amorphous InGaZnO4 with a low mass density of 4.75 g cm⁻³, O atom (bonded to 2 In, 1 Ga and 1 Zn; 3.20 Å from the defect) at interstitial H (charge +1; as a hydroxyl; nearest metals Zn at 2.5 Å, In at 2.6 Å, Zn at 2.6 Å, In at 2.8 Å and In at 3.0 Å) / DFT-r2SCAN (remark: not checked against measurements; a learned potential made the glass; without the cell's charged background, about 0.2 eV higher per unit of positive charge; with the core hole its sign may differ) / initial-state chemical shift of the O 1s binding energy from its mean in the defect-free film 0.84 eV / defect-induced initial-state shift in the O 1s binding energy of the same atom 0.32 eV